Calculations on the reaction CH3* + H* → CH4(g) (recombinative desorption) at an atom of a step's edge and the lower terrace's nearest (C-CH3 and Si-H) on otherwise H-passivated 4H-SiC(0001) surface with bilayer-high steps (A = 2.62 nm² per surface cell) with r2SCAN+rVV10 yield an E<sub>ZPE</sub>(TS) − E<sub>ZPE</sub>(initial state) of -0.27 eV.

Calculations on Hf-site Fe (FeHf) in baddeleyite-type hafnium oxide (charge +1, spin 5/2, about C1 symmetry, nucleus: O with 3 Hf at 2.04 to 2.17 Å, 4.01 Å from the atom with the most spin) with r2SCAN on HSE06 geometries yield a C<sub>Q</sub>(¹⁷O) of 1.22 MHz and a spin-up minus spin-down electron count in the atom's Voronoi cell of 0.060 electrons.

With r2SCAN+rVV10, we obtain for ZrO<sub>2</sub>:Ge (6.25 cat%) in the monoclinic P21/c phase (coherent with the (001) plane of the polar phase at 0% biaxial strain, in its own most stable orientation, one SQS supercell (Zr<sub>30</sub>Ge<sub>2</sub>O<sub>64</sub>)) a mean net Bader charge of Ge of 2.51 e, a mean net Bader charge of Zr of 2.68 e and a mean net Bader charge of O of -1.33 e.

Calculations on an In atom (with a share of the trapped electrons; neighbours O at 2.11, 2.20 and 2.20 Å; nearest metal Zn at 2.87 Å; 3.75 Å from the defect) at an O vacancy holding one H (charge -1; as H on metal; the missing O was bonded to 1 In and 2 Ga; nearest metals Ga at 1.7 Å, Ga at 1.8 Å, In at 2.5 Å, Ga at 3.4 Å and Zn at 3.4 Å) in InGaZnO<sub>4</sub> quenched into the amorphous state at 270 K ps⁻¹ with r2SCAN (remark: a learned potential made the glass; metals trap two of the electrons, and in HSE06 such forms are almost never as stable as charge +1; includes a lasting rearrangement of the glass) yield a defect-induced increase in the s-electron population of the atom's sphere of 0.18.

With harmonic transition-state theory on r2SCAN+rVV10//rev-vdW-DF2, we obtain for the reaction C2* → 2 C* on Si-terminated ZrSi2(021) (axes c < a < b) (remark: the same calculation in rev-vdW-DF2 missed its lab check on barriers; a much lower path may exist) a base-10 logarithm of the forward reaction rate constant in s⁻¹ at 200 °C of -11.6, a base-10 logarithm of the forward reaction rate constant in s⁻¹ at 300 °C of -7.3, a base-10 logarithm of the forward reaction rate constant in s⁻¹ at 400 °C of -4.3 and a common logarithm of the rate constant of the back reaction in s⁻¹ per site, at 300 °C and unit coverages of -12.6.

Calculations on the first intermediate in the aqueous cleavage of the Ge-O bond of Ge(OH)2F-OSiH3 (a cluster model of SiGe's oxide) by HCl (3 further explicit waters, etchant at 1 mol/L, its parts already together, associative path; at this point: adduct) with ωB97M-V/SMD//B3LYP-D4 yield a bond order (Wiberg) of the Ge–O linkage to the departing fragment of 0.73, a net atomic charge of the germanium centre from intrinsic atomic orbitals of 1.66 e, an intrinsic atomic orbital (IAO) charge of the departing oxygen of -0.97 e and a WBI of the newly formed Ge–Cl bond of 0.56.

Calculations on the reaction Ga* + F* + CH4(g) → Ga(CH3)* + HF(g) at a top Ga atom (originally bonded to 5 F) on amorphous form of GaF<sub>3</sub> (surface area of 1.39 nm² per cell) with ωB97M-V//r2SCAN+rVV10 (remark: not checked against measurements; one site of one small amorphous model) yield a reaction energy of the ligand's uptake of 0.33 eV.

Calculations on the gas-phase dissociative ionization e⁻ + AlCl3(NHMe2) → AlCl2(NHMe2)⁺ + Cl + 2 e⁻ with r2SCAN-D4//ωB97X-D3(BJ) (remark: not checked against measurements) yield a thermochemical threshold at 0 K of 11.26 eV.